Relaxed structures from a DFT study of Al on Hf's site near the interface of amorphous HfO2 on amorphous Al2O3

They can include metastable forms and reference structures, such as a clean host or a free molecule. Learned potentials proposed many of the starting structures, and made any amorphous part.

A periodic cell (Al53Hf39O158, net moment 1 μB), relaxed in r2SCAN:
250
Lattice="11 0 0 0 11 0 0 0 23.3476" pbc="T T T"
Al 3.34 7.121 0.013
O 0.764 4.528 0.163
Hf 0.078 6.595 0.233
O 7.47 7.559 0.252
Hf 1.226 9.493 0.37
Hf 4.711 2.345 0.466
O 9.659 3.124 0.53
O 3.775 5.396 0.51
O 2.435 0.173 0.569
Hf 8.193 1.841 0.798
Hf 4.703 9.891 0.889
O 10.189 8.401 1.105
Al 8.341 9.127 1.09
O 1.802 7.557 1.161
O 4.541 7.744 1.254
O 8.742 10.997 1.491
O 7.399 5.24 1.586
O 6.528 9.796 1.579
O 1.006 1.952 1.707
O 5.085 3.766 1.986
O 10.192 5.736 2.018
Hf 5.228 5.783 1.989
O 4.429 1.25 2.066
Hf 0.076 3.795 2.144
O 1.099 9.732 2.442
O 7.078 1.733 2.615
O 3.635 9.934 2.583
Hf 2.417 0.695 2.743
O 1.639 4.432 3.041
O 8.452 8.931 3
Hf 2.821 8.114 3.072
Hf 10.625 8.25 3.119
Hf 7.455 10.825 3.223
O 3.806 6.369 3.347
Hf 8.399 5.29 3.354
O 9.523 3.517 3.503
O 6.51 6.459 3.565
Hf 5.27 2.618 3.69
O 1.169 7.148 3.739
O 3.46 1.847 4.169
O 9.39 6.951 4.207
O 7.085 3.965 4.296
O 1.261 0.831 4.418
O 8.931 0.533 4.479
O 4.487 4.291 4.561
Hf 2.539 5.227 4.606
O 6.338 9.759 4.597
Hf 7.431 7.963 4.684
O 10.73 9.148 4.926
Hf 8.362 2.492 5.027
O 3.147 8.638 4.951
O 6.404 1.639 5.218
Hf 10.755 0.096 5.451
O 1.875 3.549 5.572
Hf 5.676 5.598 5.633
O 7.715 6.054 5.739
O 5.744 7.634 5.866
Hf 4.622 9.319 5.995
O 4.151 0.291 6.092
Hf 2.591 1.649 6.092
O 10.028 5.106 6.131
O 1.286 6.077 6.077
Hf 10.49 7.205 6.09
O 10.26 2.074 6.153
O 8.534 8.636 6.184
O 3.775 5.926 6.446
O 1.39 0.034 6.824
O 8.094 3.185 6.886
O 4.3 2.844 7.008
Hf 0.61 4.153 7.02
Hf 5.632 1.267 7.183
O 0.883 8.23 7.314
O 9.884 10.623 7.394
O 7.711 0.833 7.519
O 6.241 5.023 7.512
Hf 8.388 5.116 7.471
Hf 7.906 9.844 7.577
Hf 2.522 6.979 7.664
O 5.865 10.132 7.655
O 1.563 2.443 7.839
O 3.672 8.722 7.821
O 9.539 6.955 7.851
Hf 9.412 1.806 8.063
O 10.044 3.814 8.417
O 1.468 5.354 8.414
Hf 0.622 9.956 8.357
Hf 4.853 4.043 8.618
O 3.843 0.804 8.674
O 5.984 2.379 8.923
O 4.092 5.912 9.291
O 10.97 0.822 9.367
O 8.372 9.249 9.371
Hf 4.255 9.935 9.406
O 8.352 5.479 9.534
Hf 2.189 1.668 9.609
O 3.154 3.525 9.689
O 2.102 10.346 9.748
O 2.209 7.323 9.934
Hf 9.407 7.334 9.86
O 10.969 8.685 9.913
O 8.836 2.181 9.985
O 5.769 8.453 10.004
Hf 2.154 5.234 10.295
O 5.838 10.949 10.402
Hf 9.547 4.049 10.514
O 0.75 3.791 10.561
O 5.583 3.987 10.8
Hf 5.579 1.898 10.867
Hf 4.511 7.14 10.861
O 10.5 6.051 11.012
Hf 7.221 9.604 11.055
O 3.697 1.507 11.248
O 3.621 8.965 11.231
Hf 10.171 0.836 11.284
Hf 1.503 8.886 11.34
O 8.343 7.861 11.484
O 1.261 1.443 11.587
O 8.232 0.26 11.769
O 3.185 5.945 12.004
O 6.105 6.485 12.034
O 10.132 2.685 12.116
O 8.217 4.437 12.059
Al 6.477 4.742 12.07
O 10.963 10.107 12.102
Al 0.839 3.17 12.226
Al 2.72 1.2 12.723
O 6.458 2.056 12.693
Al 10.715 6.271 12.771
O 1.094 7.442 12.831
Al 7.455 7.321 12.957
O 6.804 9.084 12.992
O 0.603 4.765 13.109
O 2.112 10.443 13.224
Al 8.11 1.307 13.328
O 2.216 2.904 13.359
O 4.238 0.623 13.632
O 9.034 6.346 13.577
Al 2.703 6.596 13.616
O 9.807 0.706 13.692
O 6.539 4.536 13.865
Al 0.32 10.643 13.872
Al 8.335 4.512 13.975
O 3.535 8.174 13.984
Al 5.617 1.519 14.18
O 8.613 2.782 14.303
Al 3.571 10.002 14.254
O 7.005 0.448 14.535
O 4.343 5.809 14.481
Al 1.501 4.073 14.674
O 6.724 7.28 14.721
Al 6.817 9.68 14.664
O 0.861 1.172 14.888
Al 10.21 2.088 14.91
Al 4.874 7.478 14.991
Al 5.348 4.549 15.146
O 1.92 5.825 15.067
O 10.817 9.609 15.222
O 5.166 9.482 15.313
O 5.219 2.714 15.448
O 10.821 3.776 15.351
O 8.213 9.145 15.614
O 8.407 5.173 15.783
Al 8.211 7.249 15.829
O 3.103 10.816 15.784
Al 2.185 1.328 16.037
O 2.388 3.175 15.983
O 9.977 7.044 16.204
O 9.657 1.184 16.327
Al 10.236 5.153 16.43
Al 9.306 10.387 16.359
Al 0.045 8.425 16.515
O 4.269 7.306 16.649
Al 2.269 6.233 16.801
O 5.839 4.867 16.876
Al 4.335 10.245 17.008
Al 5.532 2.318 17.216
O 1.618 7.895 17.16
O 7.253 2.84 17.411
Al 7.623 4.687 17.351
O 0.719 5.465 17.35
O 7.355 7.101 17.431
O 5.385 0.618 17.517
Al 8.552 1.66 17.577
O 10.324 9.665 17.646
O 8.009 10.982 17.615
O 2.523 1.523 17.744
Al 2.529 3.359 17.776
Al 5.604 7.556 17.755
O 9.554 4.37 17.93
O 3.179 5.126 17.873
O 5.487 9.253 18.04
O 2.959 10.048 18.206
O 4.419 3.121 18.417
Al 4.877 4.93 18.433
Al 6.705 10.39 18.618
Al 2.13 8.628 18.695
O 1.168 3.504 18.957
Al 0.173 5.024 19.035
O 9.188 2.043 19.14
O 7.625 5.18 19.108
O 5.264 6.54 19.111
Al 8.065 7.044 19.198
Al 10.702 10.364 19.245
Al 2.723 0.481 19.258
O 7.759 8.93 19.286
O 9.763 6.884 19.478
O 0.892 0.605 19.557
Al 8.816 3.845 19.588
O 0.696 8.978 19.666
O 1.152 6.247 19.933
O 3.083 7.925 19.965
O 6.702 0.411 20.131
Al 1.023 2.272 20.217
O 2.782 1.953 20.307
O 5.343 4.439 20.263
Al 3.991 3.196 20.41
Al 0.035 7.546 20.444
O 9.482 10.789 20.413
Al 8.283 1.263 20.516
O 10.261 4.249 20.543
O 3.897 10.611 20.532
O 7.799 3.019 20.789
Al 2.719 6.299 20.77
O 7.165 7.288 20.787
Al 5.765 6.125 20.854
O 2.974 4.51 21.106
Al 4.018 8.872 21.186
Al 5.325 0.355 21.321
O 5.104 2.279 21.449
Al 6.424 3.555 21.646
O 4.372 6.941 21.693
O 0.495 2.436 21.92
O 5.642 9.353 21.882
O 0.096 8.073 22.137
Al 7.17 8.486 22.074
O 6.606 5.239 22.238
Al 9.599 10.707 22.164
O 8.546 1.115 22.297
Al 10.392 3.896 22.355
O 1.968 6.335 22.409
O 8.466 9.5 22.629
O 9.494 5.561 22.71
O 3.105 8.935 22.78
Al 2.501 4.548 22.885
O 0.153 10.991 22.898
O 5.207 0.481 23.086
O 2.834 2.795 23.232
Al 1.359 1.545 23.308
O 6.655 2.85 23.326
Al 7.855 5.848 23.342

A periodic cell (Al53Hf39O158, charge -1), relaxed in r2SCAN:
250
Lattice="11 0 0 0 11 0 0 0 23.3476" pbc="T T T"
Al 3.251 7.242 0.049
O 0.766 4.567 0.101
Hf 10.953 6.677 0.163
O 2.563 0.573 0.373
Hf 4.755 2.193 0.43
Hf 1.615 9.807 0.491
O 9.736 3.01 0.565
O 3.657 5.559 0.625
Hf 8.248 1.733 0.779
O 6.711 8.548 0.813
Al 8.329 9.13 1.048
O 1.642 7.758 1.117
Hf 5.136 9.682 1.14
O 9.836 8.157 1.181
O 7.324 5.681 1.353
O 4.355 7.749 1.436
O 8.413 10.864 1.498
O 1.154 2.12 1.737
O 5.179 3.796 1.87
O 10.114 5.643 1.889
Hf 5.2 5.822 2.014
O 4.453 1.334 2.122
O 3.213 9.938 2.136
Hf 0.101 3.887 2.155
O 0.738 10.092 2.355
O 7.206 1.835 2.61
Hf 2.497 0.853 2.76
O 5.797 10.125 2.903
O 1.627 4.604 3.081
Hf 8.425 5.428 3.121
Hf 2.826 8.125 3.091
Hf 10.593 8.568 3.085
O 8.403 9.114 3.195
O 9.582 3.645 3.482
O 3.83 6.42 3.481
Hf 7.454 10.969 3.526
Hf 5.388 2.671 3.623
O 6.581 6.506 3.575
O 1.087 7.412 3.736
O 9.398 6.979 4.107
O 3.574 1.924 4.206
O 7.164 4.08 4.218
O 9.127 0.777 4.48
O 1.397 0.916 4.46
O 4.595 4.316 4.529
Hf 2.644 5.162 4.669
Hf 7.55 7.993 4.776
O 3.301 8.956 4.795
Hf 8.49 2.688 4.998
O 10.701 9.293 4.958
O 6.552 1.654 5.11
O 6.882 9.925 5.393
Hf 10.852 0.209 5.457
O 1.945 3.516 5.587
Hf 5.741 5.648 5.614
O 5.729 7.69 5.74
O 7.734 6.146 5.85
O 10.029 5.05 6.041
O 1.333 6.043 6.038
Hf 10.528 7.18 6.012
O 4.286 0.345 6.082
Hf 2.701 1.665 6.141
Hf 4.683 9.364 6.109
O 10.39 2.216 6.227
O 8.773 8.432 6.317
O 3.825 5.965 6.44
O 1.471 0.057 6.849
O 8.095 3.198 6.892
O 4.387 2.873 7.003
Hf 0.599 4.115 6.978
Hf 5.731 1.309 7.174
O 0.934 8.236 7.248
O 9.905 10.679 7.337
Hf 7.902 9.869 7.375
O 7.747 0.858 7.541
O 6.257 5.038 7.512
Hf 8.425 5.128 7.478
Hf 2.521 6.954 7.671
O 3.685 8.721 7.807
O 5.843 10.199 7.817
O 1.622 2.463 7.852
O 9.773 6.771 7.872
Hf 9.438 1.817 8.066
Hf 0.627 9.953 8.315
O 10.063 3.838 8.424
O 1.512 5.311 8.388
Hf 4.902 4.06 8.639
O 3.84 0.839 8.678
O 6.014 2.371 8.947
O 8.311 9.169 9.219
O 10.979 0.823 9.348
O 4.106 5.92 9.289
Hf 4.272 9.971 9.417
O 8.33 5.496 9.531
Hf 2.192 1.676 9.612
O 3.193 3.524 9.703
O 2.099 10.339 9.725
Hf 9.42 7.342 9.794
O 2.203 7.313 9.913
O 10.968 8.7 9.869
O 8.864 2.197 9.974
O 5.752 8.458 10.002
Hf 2.168 5.22 10.278
Hf 9.566 4.072 10.497
O 5.8 10.944 10.491
O 0.772 3.78 10.554
O 5.598 3.999 10.79
Hf 5.556 1.9 10.882
Hf 4.503 7.153 10.86
O 10.508 6.057 10.987
Hf 7.25 9.587 10.967
O 3.603 8.961 11.237
Hf 10.171 0.849 11.265
O 3.679 1.505 11.272
Hf 1.494 8.887 11.314
O 8.371 7.872 11.45
O 1.246 1.439 11.593
O 8.235 0.261 11.718
O 8.229 4.44 12.033
Al 6.499 4.772 12.036
O 3.192 5.939 12.007
O 6.117 6.505 12
O 10.126 2.699 12.1
O 10.952 10.098 12.071
Al 0.829 3.17 12.224
Al 2.703 1.193 12.736
O 6.436 2.048 12.696
Al 10.72 6.273 12.747
O 1.098 7.44 12.821
Al 7.466 7.342 12.922
O 6.823 9.092 12.94
O 0.59 4.762 13.103
O 2.098 10.436 13.198
Al 8.091 1.293 13.294
O 2.192 2.887 13.366
O 9.037 6.348 13.559
Al 2.713 6.588 13.621
O 4.195 0.636 13.693
O 9.801 0.701 13.655
O 6.562 4.592 13.824
Al 0.309 10.628 13.84
Al 8.347 4.504 13.931
O 3.51 8.167 14.014
Al 5.604 1.51 14.207
O 8.596 2.77 14.28
Al 3.536 9.985 14.257
O 7.007 0.434 14.504
O 4.351 5.856 14.515
Al 6.822 9.669 14.62
Al 1.499 4.027 14.676
O 6.732 7.284 14.692
O 0.827 1.133 14.912
Al 10.176 2.047 14.911
Al 4.886 7.521 15.029
Al 5.391 4.608 15.117
O 1.927 5.778 15.058
O 10.812 9.563 15.166
O 10.811 3.729 15.327
O 5.175 9.462 15.283
O 5.228 2.818 15.355
O 8.226 9.12 15.558
O 8.4 5.146 15.764
Al 8.221 7.227 15.782
O 3.005 10.688 15.795
O 2.384 3.123 15.988
Al 2.173 1.252 16.053
O 9.993 7.001 16.152
O 9.553 1.113 16.296
Al 9.316 10.314 16.333
Al 10.218 5.098 16.394
Al 0.077 8.376 16.442
O 4.374 7.362 16.719
Al 2.223 6.16 16.798
O 5.883 4.847 16.882
Al 4.378 10.231 16.98
O 5.258 0.706 17.114
Al 5.477 2.366 17.111
O 1.638 7.843 17.114
Al 7.658 4.535 17.308
O 0.694 5.401 17.317
O 7.227 2.748 17.395
O 7.402 7.172 17.419
Al 8.46 1.508 17.591
O 10.384 9.609 17.593
O 8.04 10.803 17.698
O 2.471 1.472 17.761
Al 2.552 3.31 17.775
Al 5.667 7.612 17.843
O 9.533 4.235 17.862
O 3.206 5.146 17.875
O 5.609 9.331 18.094
O 3.011 10.017 18.218
O 4.387 3.11 18.361
Al 4.915 4.933 18.442
Al 2.162 8.591 18.64
O 1.171 3.477 18.927
Al 7.013 10.038 18.883
Al 0.154 4.977 18.998
O 9.175 1.938 19.121
O 7.652 5.081 19.074
Al 8.095 6.867 19.082
O 5.457 6.536 19.211
O 9.804 6.665 19.248
Al 10.745 10.293 19.2
Al 2.716 0.457 19.28
O 0.871 0.566 19.582
Al 8.84 3.728 19.554
O 0.708 8.882 19.626
O 7.672 8.549 19.698
O 1.171 6.184 19.875
O 3.128 7.878 19.891
O 6.788 0.323 20.155
Al 0.99 2.261 20.205
O 5.352 4.347 20.202
O 2.743 1.971 20.3
Al 10.972 7.418 20.286
O 9.445 10.608 20.311
Al 3.959 3.183 20.437
Al 8.354 1.171 20.546
O 10.285 4.132 20.505
O 3.82 10.63 20.557
O 7.843 2.938 20.814
Al 2.699 6.327 20.758
Al 5.681 5.995 21.023
O 3.005 4.57 21.115
Al 4.017 8.857 21.125
Al 5.346 0.193 21.327
O 5.06 2.134 21.432
O 5.709 9.316 21.435
Al 7.294 8.595 21.484
Al 6.393 3.335 21.613
O 7.245 6.85 21.564
O 4.328 6.931 21.718
O 0.535 2.42 21.943
O 10.61 7.748 21.922
Al 9.671 10.447 22.06
O 8.741 0.958 22.281
Al 10.377 3.858 22.373
O 6.228 4.89 22.395
O 1.924 6.464 22.381
O 8.469 9.302 22.546
O 9.376 5.374 22.674
O 3.219 8.975 22.745
O 0.211 10.564 22.759
Al 2.521 4.719 22.894
Al 7.689 5.73 22.966
O 5.377 0.255 23.148
O 2.996 3.035 23.218
Al 1.569 1.949 23.33
O 6.71 2.604 23.274

A periodic cell (Al53Hf39O158, charge -1), relaxed in r2SCAN:
250
Lattice="11 0 0 0 11 0 0 0 23.3476" pbc="T T T"
O 6.667 2.686 0.007
Al 3.285 7.113 0.019
O 0.744 4.527 0.149
Hf 0.028 6.594 0.179
O 7.427 7.636 0.185
Hf 1.218 9.487 0.377
Hf 4.701 2.292 0.465
O 9.678 3.117 0.543
O 2.43 0.17 0.589
O 3.691 5.403 0.553
Hf 8.244 1.805 0.83
Hf 4.696 9.844 0.889
Al 8.274 9.087 0.994
O 10.189 8.394 1.065
O 1.775 7.549 1.153
O 4.517 7.733 1.241
O 7.43 5.317 1.496
O 8.751 10.95 1.471
O 6.513 9.81 1.579
O 1.005 1.947 1.708
Hf 5.267 5.769 1.898
O 5.112 3.752 1.959
O 10.226 5.771 2.017
O 4.452 1.23 2.079
Hf 0.097 3.804 2.124
O 1.082 9.716 2.437
O 3.627 9.912 2.579
Hf 2.417 0.677 2.742
O 7.137 1.717 2.665
O 1.664 4.412 3.035
O 8.444 8.883 2.966
Hf 2.831 8.076 3.064
Hf 10.616 8.186 3.072
Hf 7.48 10.776 3.203
Hf 8.396 5.295 3.252
O 3.844 6.348 3.332
O 9.528 3.519 3.459
O 6.521 6.432 3.539
Hf 5.281 2.612 3.68
O 1.186 7.118 3.737
O 3.462 1.839 4.16
O 9.381 6.922 4.199
O 7.103 3.977 4.259
O 1.264 0.815 4.413
O 8.938 0.509 4.476
O 4.492 4.263 4.568
Hf 2.559 5.221 4.588
O 6.345 9.752 4.589
Hf 7.436 7.94 4.671
O 3.154 8.627 4.943
O 10.731 9.113 4.889
Hf 8.367 2.488 4.982
O 6.395 1.672 5.238
Hf 10.757 0.063 5.432
O 1.878 3.548 5.565
Hf 5.686 5.586 5.614
O 7.707 6.077 5.77
O 5.729 7.623 5.832
Hf 4.63 9.319 5.98
O 4.151 0.291 6.091
Hf 2.588 1.648 6.081
O 10.267 2.054 6.122
O 10.05 5.12 6.13
O 1.31 6.08 6.076
Hf 10.508 7.208 6.075
O 8.53 8.649 6.165
O 3.792 5.906 6.454
O 1.395 0.03 6.816
O 8.123 3.192 6.848
O 4.287 2.84 7.014
Hf 0.63 4.169 7.017
Hf 5.633 1.273 7.181
O 0.899 8.232 7.309
O 9.893 10.615 7.382
O 7.717 0.837 7.518
O 6.247 5.002 7.499
Hf 8.398 5.122 7.453
Hf 7.913 9.847 7.569
O 5.872 10.134 7.647
Hf 2.542 6.979 7.658
O 1.564 2.446 7.835
O 9.552 6.975 7.841
O 3.686 8.724 7.817
Hf 9.426 1.811 8.03
O 10.06 3.816 8.399
O 1.482 5.365 8.421
Hf 0.633 9.958 8.353
Hf 4.85 4.052 8.606
O 3.849 0.809 8.68
O 5.985 2.39 8.918
O 4.096 5.924 9.291
O 10.977 0.823 9.354
O 8.373 9.256 9.369
Hf 4.261 9.943 9.406
O 8.365 5.492 9.517
Hf 2.195 1.68 9.607
O 3.157 3.536 9.696
O 2.11 10.351 9.746
O 2.224 7.336 9.948
Hf 9.413 7.343 9.855
O 10.977 8.694 9.912
O 8.847 2.188 9.957
O 5.773 8.468 10.004
Hf 2.159 5.251 10.306
O 5.84 10.961 10.409
Hf 9.562 4.052 10.489
O 0.76 3.799 10.555
O 5.593 4.01 10.785
Hf 5.585 1.916 10.869
Hf 4.514 7.156 10.863
O 10.527 6.061 10.991
Hf 7.228 9.614 11.059
O 3.629 8.98 11.242
Hf 10.168 0.847 11.269
O 3.706 1.519 11.257
Hf 1.505 8.904 11.348
O 8.36 7.875 11.491
O 1.264 1.455 11.575
O 8.225 0.287 11.758
O 8.233 4.44 12.02
Al 6.506 4.779 12.034
O 3.206 5.958 12.024
O 6.125 6.521 12.019
O 10.129 2.696 12.089
O 10.955 10.122 12.099
Al 0.833 3.175 12.222
Al 2.723 1.218 12.725
O 6.444 2.09 12.696
Al 10.739 6.275 12.754
O 1.11 7.452 12.829
Al 7.476 7.337 12.983
O 6.829 9.104 13.005
O 0.607 4.766 13.104
O 2.102 10.475 13.21
Al 8.105 1.35 13.314
O 2.196 2.897 13.368
O 9.066 6.329 13.545
Al 2.745 6.622 13.643
O 4.216 0.663 13.68
O 9.804 0.743 13.682
O 6.583 4.642 13.829
Al 8.367 4.557 13.949
Al 0.308 10.674 13.873
O 3.523 8.216 14.024
Al 5.605 1.564 14.211
O 8.615 2.825 14.288
Al 3.543 10.03 14.269
O 7.013 0.495 14.519
O 4.364 5.918 14.52
Al 1.499 4.064 14.681
Al 6.83 9.737 14.666
O 6.757 7.308 14.759
O 0.825 1.183 14.938
Al 10.183 2.1 14.941
Al 5.407 4.671 15.118
O 1.934 5.818 15.067
Al 4.898 7.578 15.056
O 10.806 9.617 15.199
O 5.216 2.883 15.34
O 5.182 9.515 15.3
O 10.813 3.791 15.354
O 8.21 9.191 15.628
O 8.408 5.209 15.799
O 3.015 10.748 15.796
Al 8.193 7.318 15.931
O 2.388 3.174 15.995
Al 2.184 1.308 16.059
O 9.976 7.076 16.206
O 9.551 1.184 16.327
Al 10.22 5.172 16.43
Al 9.303 10.39 16.387
Al 0.066 8.445 16.489
O 4.376 7.434 16.736
Al 2.224 6.22 16.809
O 5.87 4.913 16.878
Al 4.39 10.292 16.986
O 5.249 0.784 17.091
Al 5.479 2.444 17.099
O 1.637 7.902 17.132
O 7.224 2.83 17.349
Al 7.65 4.624 17.329
O 0.702 5.473 17.348
Al 8.439 1.594 17.604
O 7.397 7.263 17.554
O 10.373 9.687 17.63
O 8.031 10.893 17.74
O 2.493 1.531 17.764
Al 2.552 3.371 17.784
O 9.574 4.355 17.925
O 3.205 5.19 17.877
Al 5.66 7.695 17.882
O 5.608 9.419 18.116
O 3.019 10.055 18.21
O 4.409 3.176 18.392
Al 4.922 5.007 18.447
Al 2.166 8.638 18.663
Al 7.011 10.119 18.937
O 1.189 3.531 18.961
Al 0.149 5.025 19.03
O 9.096 2.069 19.136
O 7.614 5.124 19.052
O 5.363 6.601 19.207
Al 10.732 10.375 19.235
Al 2.732 0.485 19.262
Al 8.006 6.96 19.369
O 9.743 6.84 19.488
O 0.902 0.618 19.577
Al 8.809 3.849 19.591
O 0.717 8.974 19.632
O 7.625 8.745 19.838
O 1.146 6.247 19.908
O 3.094 7.908 19.939
O 6.741 0.422 20.181
Al 1.051 2.295 20.22
O 5.369 4.429 20.25
O 2.803 1.97 20.295
Al 4.016 3.205 20.393
Al 0.029 7.546 20.404
O 9.486 10.807 20.373
O 10.268 4.231 20.534
O 3.855 10.612 20.546
Al 8.293 1.31 20.563
Al 2.696 6.297 20.764
O 7.841 3.084 20.889
Al 5.696 6.045 21.002
O 2.992 4.514 21.11
O 7.325 6.786 21.127
Al 4.009 8.86 21.174
Al 5.318 0.299 21.309
O 5.102 2.257 21.447
Al 6.409 3.486 21.727
O 4.311 6.932 21.721
Al 7.288 8.508 21.715
O 5.664 9.311 21.758
O 0.504 2.44 21.917
O 0.071 8.079 22.092
Al 9.634 10.696 22.128
O 8.632 1.129 22.308
Al 10.364 3.883 22.352
O 1.923 6.329 22.39
O 6.277 5.085 22.499
O 8.482 9.506 22.558
O 9.448 5.537 22.697
O 3.09 8.931 22.773
Al 2.483 4.54 22.885
O 0.182 10.99 22.868
O 5.137 0.419 23.06
Al 7.743 5.948 23.145
O 2.83 2.787 23.233
Al 1.358 1.538 23.306
